{"compound": "Sr3Al2O5Te", "space_group": "P4/mmm", "method": "DFT-r2SCAN", "formation energy from the elements [eV atom⁻¹]": -3.0}
{"compound": "Sr2CaWO6", "space_group": "P2_1/c", "method": "r2SCAN+rVV10", "formation energy from the elements [eV atom⁻¹]": -3.1}
{"compound": "Ag2BiCu4O8", "space_group": "P2/c", "method": "DFT-r2SCAN", "formation energy from the elements [eV atom⁻¹]": -0.6}
{"compound": "RhCuAl2", "space_group": "P4/mmm", "method": "DFT-r2SCAN", "formation energy from the elements [eV atom⁻¹]": -0.7}
{"compound": "Ce3SiN4", "space_group": "I4/mcm", "method": "DFT-r2SCAN", "formation energy from the elements [eV atom⁻¹]": -1.5}
{"compound": "Rb2PdPt", "space_group": "P2_1/m", "method": "DFT-r2SCAN", "formation energy from the elements [eV atom⁻¹]": 0.0}
{"compound": "Hf8Ge8Sb8H", "space_group": "Pmm2", "system": "non-spin-polarized", "method": "r2SCAN+rVV10", "formation energy from the elements [eV atom⁻¹]": -0.5}
{"compound": "Pt4Zn", "space_group": "I4/m", "method": "DFT-r2SCAN", "formation energy from the elements [eV atom⁻¹]": -0.3}
{"compound": "TiNb15Co16Ge12Si4", "space_group": "I-43m", "method": "revTPSS", "formation energy from the elements [eV atom⁻¹]": -0.6}
{"compound": "Li16BaLa7Al7SiO32", "space_group": "I-4", "method": "DFT-HSE06", "formation energy from the elements [eV atom⁻¹]": -2.8}
{"compound": "Ta3W12MoN24", "space_group": "Cm", "method": "DFT-r2SCAN", "formation energy from the elements [eV atom⁻¹]": -0.7}
{"compound": "Cs3Mo2O8", "space_group": "C2/m", "method": "r2SCAN+U", "formation energy from the elements [eV atom⁻¹]": -2.0}